{"compound": "alpha-aluminium oxide", "space_group": "No. 167", "system": "native oxygen interstitial", "method": "PBE0", "transition level above valence band (+1/0) [eV]": 1.60, "transition level above valence band (0/-2) [eV]": 4.64}
{"compound": "Cu2CdSnTe3S", "space_group": "Cm", "system": "N on S's site", "method": "r²SCAN+rVV10 with HSE06 band edges", "transition level above valence band (0/-1) [eV]": 0.03, "transition level below conduction band (0/-1) [eV]": 0.69}
{"compound": "P2S7", "space_group": "No. 14", "system": "bromine at the sulfur position, reduced coordinates (0.45, 0.1, 0.62), position 4e", "method": "HSE06", "transition level above valence band (+1/0) [eV]": 1.71, "transition level below conduction band (+1/0) [eV]": 1.25, "transition level above valence band (0/-1) [eV]": 1.83, "transition level below conduction band (0/-1) [eV]": 1.13}
{"compound": "SrSnTeO6", "space_group": "No. 149", "system": "oxygen vacancy", "method": "r²SCAN with HSE06 band edges", "remark": "further charges may be stable", "transition level above valence band (+2/+1) [eV]": 1.94, "transition level below conduction band (+2/+1) [eV]": 2.65, "transition level above valence band (+1/0) [eV]": 2.35, "transition level below conduction band (+1/0) [eV]": 2.24}
{"compound": "Ca3BN3", "space_group": "No. 123", "system": "calcium vacancy, Wyckoff position 2h (0.5, 0.5, 0.28)", "method": "HSE06", "transition level above valence band (0/-1) [eV]": 0.05, "transition level below conduction band (0/-1) [eV]": 1.28, "transition level above valence band (-1/-2) [eV]": 0.20, "transition level below conduction band (-1/-2) [eV]": 1.13}
{"compound": "GaAl3N4", "space_group": "No. 6", "system": "nitrogen vacancy, 1a site at (0.88, 0, 0.34)", "method": "HSE06", "remark": "further charges may be stable", "transition level above valence band (0/-1) [eV]": 4.37, "transition level below conduction band (0/-1) [eV]": 0.56}
{"compound": "MgAu2F8", "space_group": "No. 14", "system": "sulfur at the fluorine position, reduced coordinates (0.43, 0.7, 0.28), position 4e", "method": "r²SCAN with HSE06 band edges", "transition level above valence band (+1/0) [eV]": 1.75, "transition level below conduction band (+1/0) [eV]": 2.44, "transition level above valence band (0/-1) [eV]": 3.58, "transition level below conduction band (0/-1) [eV]": 0.60}
{"compound": "C2H5NaO6P2Zn", "space_group": "No. 14", "system": "sulfur at the oxygen position, reduced coordinates (0.43, 0.08, 0.14), position 4e", "method": "HSE06", "transition level above valence band (+1/0) [eV]": 0.74, "transition level below conduction band (+1/0) [eV]": 5.83}
{"compound": "CsLiCN2", "space_group": "No. 13", "system": "silicon at the nitrogen position", "method": "HSE06", "remark": "further charges may be stable", "transition level above valence band (+3/+2) [eV]": 1.32, "transition level below conduction band (+3/+2) [eV]": 2.69, "transition level above valence band (+2/+1) [eV]": 1.34, "transition level below conduction band (+2/+1) [eV]": 2.68, "transition level above valence band (+1/0) [eV]": 2.17, "transition level below conduction band (+1/0) [eV]": 1.85}
{"compound": "rutile SnO2", "space_group": "P42/mnm", "system": "interstitial Ti", "method": "HSE06", "transition level above valence band (+4/+3) [eV]": 1.82, "transition level below conduction band (+4/+3) [eV]": 1.02}
{"compound": "SrLaAgSe2S", "space_group": "No. 63", "system": "zirconium at the lanthanum position", "method": "HSE06", "remark": "further charges may be stable", "transition level above valence band (+1/0) [eV]": 1.91, "transition level below conduction band (+1/0) [eV]": 0.40}
{"compound": "BeAl2SiN4", "space_group": "I-42m", "system": "B on Si's site", "method": "r²SCAN with HSE06 band edges", "transition level above valence band (+2/0) [eV]": 0.88, "transition level below conduction band (+2/0) [eV]": 3.81, "transition level above valence band (0/-1) [eV]": 1.77, "transition level below conduction band (0/-1) [eV]": 2.92}
{"compound": "Ca3SeS2", "space_group": "P-3m1", "system": "interstitial S", "method": "HSE06", "remark": "further charges may be stable", "transition level above valence band (+2/0) [eV]": 0.13, "transition level below conduction band (+2/0) [eV]": 2.97}
{"compound": "Bi2Te3 (bismuth(III) telluride)", "space_group": "No. 12", "system": "fluorine at the tellurium position, 4i site at (0.43, 0, 0.14)", "method": "HSE06", "transition level above valence band (+1/0) [eV]": 0.54, "transition level below conduction band (+1/0) [eV]": 0.00}
{"compound": "germanium-I", "system": "nitrogen–vacancy pair", "method": "r²SCAN", "transition level above valence band (0/-1) [eV]": 0.05, "transition level above valence band (-1/-2) [eV]": 0.26, "transition level above valence band (-2/-3) [eV]": 0.47}
{"compound": "orthorhombic silicon(IV) selenide", "system": "arsenic at the silicon position", "method": "HSE06", "transition level above valence band (+1/0) [eV]": 0.86, "transition level below conduction band (+1/0) [eV]": 1.84, "transition level above valence band (0/-1) [eV]": 1.55, "transition level below conduction band (0/-1) [eV]": 1.16}